Task: estimate the MACE-MPA-0 (machine-learned potential) result for the (001) surface of Pt2NiCu3 (space group I41/amd) (11.0 Å film).
Answer: γ_surf 1.50 J/m^2

Task: estimate the r2SCAN meta-GGA result for a (100) slab of Ru5Pt4 (space group I4/mmm) (8.1 Å thick film).
Answer: γ_surf 2.75 J/m^2